Calculated properties

We ran PET-OMat-S+D3(BJ) (machine-learned potential) on HgF (I4/mmm) and found that its lowest zone-center optical phonon frequency (negative if imaginary) is 39.90 cm⁻¹.
We ran MACE-MPA-0 (machine-learned potential) on HgMn5 (#65) and found that its lowest zone-center optical phonon frequency (negative if imaginary) is 85.63 cm⁻¹.
We ran PET-OMat-S (machine-learned potential) on Ca2FeBiO6 (C2/m) (remark: not the ground state) and found that its lowest zone-center optical phonon frequency (negative if imaginary) is -45.47 cm⁻¹.
When RuNiAl2 (P4/mmm) is calculated with r²SCAN, the lowest zone-center optical phonon frequency (negative if imaginary) is 169.4 cm⁻¹.
We ran PET-MAD-S 1.6 (machine-learned potential) on AsBGaP (#160) (+1.2% biaxial strain in the (0001) plane) and found that its lowest zone-center optical phonon frequency (negative if imaginary) is 105.2 cm⁻¹.
When SnBr2I2 (C2/c) is calculated with PET-OMAD-S+D3(BJ) (machine-learned potential), the lowest zone-center optical phonon frequency (negative if imaginary) is 22.11 cm⁻¹.
We ran GGA-PBEsol on Al2Ga2P3Sb (#8) and found that its lowest zone-center optical phonon frequency (negative if imaginary) is 54.47 cm⁻¹.
We ran SevenNet-l3i5 (machine-learned potential) on Cs4RbAuO2Se (P4/mmm) and found that its lowest zone-center optical phonon frequency (negative if imaginary) is -27.85 cm⁻¹.
We ran PET-OMat-S (machine-learned potential) on Ag2CoGaSc4 (#166) and found that its lowest zone-center optical phonon frequency (negative if imaginary) is 65.71 cm⁻¹.
When NbSi4Ti2Zr (#47) is calculated with PET-OMat-S (machine-learned potential), the lowest zone-center optical phonon frequency (negative if imaginary) is -86.67 cm⁻¹.
We ran SevenNet-l3i5 (machine-learned potential) on EuAgTeF (P4/nmm) and found that its lowest zone-center optical phonon frequency (negative if imaginary) is 43.60 cm⁻¹.
When Al4As4HgSe (#160) is calculated with PET-OMAD-S+D3(BJ) (machine-learned potential), the lowest zone-center optical phonon frequency (negative if imaginary) is 21.55 cm⁻¹.
We ran GGA-PBEsol on YNiLi (Pmma) and found that its lowest zone-center optical phonon frequency (negative if imaginary) is -53.72 cm⁻¹.
When scheelite-type CaMoO4 (#88) is calculated with GGA-PBEsol, the lowest zone-center optical phonon frequency (negative if imaginary) is 103.0 cm⁻¹, the ⟨ε_∞⟩ is 4.082, the direction-averaged n(0) is 2.020 and the linear birefringence (e-ray index minus o-ray index) is 0.013. In the lab, it shows a refractive index of 1.974 (powellite, tetragonal, at 589 nm) and a size of the birefringence of 0.011 (powellite, at 589 nm).
When KGeO2H (Cmcm) is calculated with GGA-PBEsol, the lowest zone-center optical phonon frequency (negative if imaginary) is -69.19 cm⁻¹.
When CaGaIr2Y (#44) is calculated with HSE, the lowest zone-center optical phonon frequency (negative if imaginary) is 87.96 cm⁻¹.